Computed values

Within PBE, the (11-20) facet of Ag2AlCu2 in R3m (4.2 Å thick) (remark: doubtful) is found to have a density of states within about 0.2 eV of the Fermi level of 0.421 states/eV per atom.

The (100) facet of Au3In in Pmmn (7.1 Å thick) was studied in PW91, where its density of states within about 0.2 eV of the Fermi level equals 0.436 states/eV per atom.

AlB2-type B2Lu was studied in rev-vdW-DF2, where its density of states within about 0.2 eV of the Fermi level equals 0.293 states/eV per atom and its mean Fermi velocity equals 6.762 10⁵ m/s.

NiPdSi2 in P2_1 was studied in LDA, where its density of states within about 0.2 eV of the Fermi level equals 0.301 states/eV per atom.

Within r2SCAN, the (110) facet of B2 CoTi (8.4 Å thick) (remark: doubtful) is found to have a density of states within about 0.2 eV of the Fermi level of 0.548 states/eV per atom, a spin polarisation near the Fermi level of 22.26 % and a largest spin moment on one atom of 1.350 μB.

Within PBE+D3(BJ), a 2D form of NbS4Se2Sn2 in Cm (2L) is found to have a density of states within about 0.2 eV of the Fermi level of 0.222 states/eV per atom.

Within r2SCAN, the (001) surface of Ta2VC3 in Immm (9.3 Å film) is found to have a density of states within about 0.2 eV of the Fermi level of 0.479 states/eV per atom.

The (11-20) facet of C2NbSi in R3m (9.6 Å thick) was studied in optB88-vdW, where its density of states within about 0.2 eV of the Fermi level equals 0.330 states/eV per atom.

Within PBE, the (110) facet of CoNiPt2 in Pmmm (6.5 Å thick) is found to have a density of states within about 0.2 eV of the Fermi level of 1.359 states/eV per atom, a spin polarisation near the Fermi level of -67.19 % and a largest spin moment on one atom of 2.046 μB.

The (10-10) facet of IrMo in R-3m (6.3 Å thick) was studied in r2SCAN+rVV10, where its density of states within about 0.2 eV of the Fermi level equals 0.982 states/eV per atom.

The (110) facet of Ag2GeLi in Fm-3m (6.8 Å thick) was studied in PBE, where its density of states within about 0.2 eV of the Fermi level equals 0.352 states/eV per atom.

Within optB88-vdW, the (10-10) facet of N3NbTa2 in P-62m (9.0 Å thick) is found to have a density of states within about 0.2 eV of the Fermi level of 0.501 states/eV per atom.

Within r2SCAN, the (101) facet of Si3TiV4 in I4/mcm (8.5 Å thick) is found to have a density of states within about 0.2 eV of the Fermi level of 0.723 states/eV per atom.

Within LDA, a 2D form of Pt2SSe2Te in P3m1 (2L) is found to have a density of states within about 0.2 eV of the Fermi level of 0.248 states/eV per atom.

Si4VW in Cmmm was studied in r2SCAN+rVV10, where its density of states within about 0.2 eV of the Fermi level equals 0.302 states/eV per atom.

The (100) surface of LaIrSi3 in I4mm (6.4 Å film) was studied in PBEsol, where its density of states within about 0.2 eV of the Fermi level equals 0.405 states/eV per atom.